RPBE ΔSCF on r2SCAN+rVV10 geometries gives a C atom (bonded to 3 H and C) of intact adsorbed BuOH on clean (110) surface of tungsten (coverage = 0.88/nm2) (remark: its lab check passed, but had no case like this; the hole is probably overscreened in this small cell) a core-level C 1s binding energy (from the Fermi level, calibrated to one measured line) of 284.83 eV.
LAK on r2SCAN geometries gives an O atom (bonded to 2 In and 1 Ga at 1.80 to 2.16 Å) in amorphous InGaZnO4 of low density (5.53 g/cm³) (defect-free, quenched sample 5) (remark: such values missed their lab check; a learned potential made the glass) a quadrupole coupling C_Q of ¹⁷O of 4.52 MHz.
ωB97X-D3(BJ) predicts that the SnCl4 + CH3OH → Sn(CH3O)Cl3 + HCl TS (protolysis, gas phase) (on the singlet surface) has a magnitude of the imaginary frequency of 409 cm-1 and a total Hirshfeld charge on the first reactant's atoms of -0.05 e.
rev-vdW-DF2 predicts that the reaction SiHCl* → SiH* + Cl* on Si-terminated IrSi(011) (axes b < a < c) (remark: not checked against measurements) has a reaction energy (each species adsorbed separately) of -0.01 eV.
RPBE//rev-vdW-DF2 predicts that the reaction CH3N(CH3)CH2CHN(CH3)CH3* → CH3N(CH3)CH2CHN(CH2)CH3* + H* on Al/Co-terminated CoAl(110) has an activation barrier from the adsorbed reactant of 0.53 eV.
r2SCAN+rVV10 gives the reaction [C6H5O]* + MoO2Cl2 → Cl* + [C6H5O]MoO2Cl at a full inhibitor layer of phenol (bound by phenol + OH* → C6H5O* + H2O; 3.6 per nm²) on a-Al2O3 with a surface OH coverage of 7.2 per nm² (lateral cell area: 1.11 nm²) (remark: not checked against measurements; one patch of a glass that a learned potential made; the slab has a lower form) a reaction energy (from the separated reactants to the separated products) of 0.62 eV.
r2SCAN+rVV10 predicts that P42/nmc-phase ZrO2 with 12.5% Y and 6.25% Ge cation substitution, compensated by vacancies on 3.12% of the O sites (fully relaxed Zr26Y4Ge2O62 supercell, one special quasi-random structure) has a density of 5.942 g/cm³ and an effective polar phonon frequency of 244 cm-1.
PBE0-D3(BJ)//ωB97X-D3(BJ) predicts that the gas-phase dissociation Ta(NtBu)(NEt2)2 → Ta(NEt2)2 + NtBu (remark: not checked against measurements) has a bond dissociation energy at 0 K of 5.87 eV.
DFT (r2SCAN) gives In on Sn's site next to interstitial H in rutile SnO2 [P42/mnm] (charge 0) a Bader charge of Sn (mean over 2 atoms 3.0 Å from the defect's centre) of 2.56 e, a Bader charge of O (one atom 3.1 Å from the defect's centre) of -1.30 e, a Bader charge of O (one atom 3.3 Å from the defect's centre) of -1.29 e, a Bader charge of O (one atom 3.7 Å from the defect's centre) of -1.29 e and a Bader charge of Sn (one atom 4.1 Å from the defect's centre) of 2.58 e.
hybrid DFT (HSE06) gives Au_Al in zinc-blende AlAs [F-43m] (each chemical potential set to the energy per atom of the pure element) (remark: not checked against measurements) a formation energy with Fermi level in mid gap of 2.78 eV, a most stable charge with Fermi level in mid gap of -1 e, a formation energy with Fermi level at valence band top (charge +1) of 2.81 eV, a formation energy with Fermi level at valence band top (charge 0) of 3.02 eV, a formation energy with Fermi level at valence band top (charge -1) of 3.83 eV and a formation energy with Fermi level at valence band top (charge -2) of 5.19 eV.
r2SCAN-D4//ωB97X-D3(BJ) predicts that the gas-phase complex formed between WCl5 and CH3CH(CH3)OH before protolysis releases HCl and leaves W(CH3CH(CH3)O)Cl4 (total electron spin 1/2) (remark: not checked against measurements; strong spin-orbit coupling is left out) has an enthalpy at 298 K relative to the separated reactants of -88.8 kJ/mol.
detailed balance with unit sticking on r2SCAN+rVV10//rev-vdW-DF2 predicts that Al(C2H5)2(MeCp) adsorbed on Al/Sc-terminated Al3Sc(111) (remark: the same calculation in rev-vdW-DF2 missed its lab check on binding energies) has a log10 of the desorption rate constant in s⁻¹ (200 °C) of 1.5, a log10 of the desorption rate constant in s⁻¹ (300 °C) of 4.5 and a log10 of the desorption rate constant in s⁻¹ (400 °C) of 6.6.
PBEsol at r2SCAN's lattice predicts that a nearest-neighbor C_O–C_O pair in bixbyite In2O3 (charge +4, C1 symmetry, local vibrational mode: the 3rd highest of 6 found about its light atoms) (remark: its lab check passed, but had no case like this; further local modes may be missing) has a harmonic wavenumber of 974 cm-1.
ωB97M-V//ωB97X-D3(BJ) gives the gas-phase dissociative electron attachment e⁻ + Ti(OEt)2 → Ti(OEt) + OEt⁻ (remark: not checked against measurements; a ground state's spin is unsure) a thermochemical threshold energy at 0 K of 3.30 eV.
optB88-vdW//r2SCAN+rVV10 gives the reaction Ta(NMe2)5 → Ta(NMe2)4* + NMe2* (Ta(NMe2)5 = pentakis(dimethylamido)tantalum) at a full inhibitor layer of (dimethylamino)trimethylsilane (bound by SiMe3(NMe2) → SiC5H14N* + ½ H2; 1.9 per nm²), less one molecule per cell, on bare ruthenium(0001) (lateral cell area: 1.57 nm²) (remark: not checked against measurements; an unconfirmed saddle) a transition-state energy (relative to the separated reactants) of -0.31 eV, an activation barrier (from the adsorbed state) of 1.25 eV and a shift of the transition-state energy by the inhibitor (inhibited less uninhibited surface, each at its best site) of 1.23 eV.
PBE0-D3(BJ)//ωB97X-D3(BJ) gives gaseous IrOCl3 (name: trichlorooxoiridium) (remark: not checked against measurements; a ground state's spin is unsure; lacks the spin-orbit correction) an anion vertical detachment energy of 4.52 eV.